Calculations on Co₂PtCu₄ (#1) with PBEsol yield an average bond length from Co to its 12 closest atoms of 2.541 Å. Calculations on a (111)-oriented surface of L12 ScRh₃ (4.5 Å slab) with PET-OMat-S (machine-learned potential) yield an E_surf of 1.74 J m⁻². With LDA, we obtain for a (110)-oriented surface of SrV₃O₈ (#12) (4.7 Å slab) a VBM depth below vacuum of 5.75 eV. With LDA, we obtain for a 2D sheet of Ti₂VSn₂S₁₀ (#12) (2 ML) a work function φ of 6.08 eV. With HSE06, we obtain for the neutral v_Ba defect (14-fold site) in Ba₂Ca₂PBiO (#107) (35-site supercell) (remark: doubtful: the moment doesn't fit the electron count, so bands are partly filled on this k-mesh) a calculated maximum bandgap in the neighbourhood of the Fermi energy of 1.050 eV, a calculated gap between the highest occupied and lowest unoccupied levels of 0.000 eV, a cell spin magnetic moment of 1 μ_B and a largest local magnetic moment (spin contribution) of 0.301 μ_B. With HSEsol, we obtain for Fr₂RbNbTe₄ (#121) a calculated band gap Eg of 1.89 eV. Calculations on Hf substituting for Sc in ScAg2Sb (P4/mmm) (1 in 8) with r2SCAN-L (remark: doubtful: it includes the strain energy of another functional's geometry) yield a ΔE_sub of 1.04 eV. With r2SCAN+SOC, we obtain for the neutral v_Al defect in LaScAl₂ (#225) (64-site supercell) a N(E) within ~0.4 eV of EF of 0.502 states/eV per atom.